Computed values

compound; space group; method; electron Frohlich coupling; electron polaron binding [meV]; electron polaron mass [m_e]; hole Frohlich coupling; hole polaron binding [meV]; mean longitudinal polar phonon [meV]
SnGe2O4; P42/mbc; DFT (r2SCAN); 1.40; 89; 0.55; 2.62; 169; 62